Simulation summary

Compound; Case; Theory; Shortest bond length from In to the ligand's amine N [Å]; Longest bond length from In to the ligand's amine N [Å]; Shortest bond length from In to water [Å]; Longest bond length from In to water [Å]
In(C4H13N3)(H2O)3³⁺ (aq); "distorted octahedral, singlet, ligand bound by 3 amine N; ligand, in any protonation state: diethylenetriamine"; B3LYP-D4/C-PCM with no outer waters; 2.248; 2.282; 2.224; 2.262